DFT results

* bond scission in SiI₃N(CH₃)₂* yielding SiI₂N(CH₃)₂* + I* on Si-terminated HfSi(210) (axes chosen so that b < c < a): harmonic transition-state theory on r2SCAN+rVV10//rev-vdW-DF2 (remark: the same calculation in rev-vdW-DF2 missed its lab check on barriers; an adsorbate has partly split; it probably has a faster way to split; further bonds break past the saddle) log10 of the forward rate coefficient in s⁻¹ at 200 °C 11.3, log10 of the forward rate coefficient in s⁻¹ at 300 °C 11.6, log10 of the forward rate coefficient in s⁻¹ at 400 °C 11.7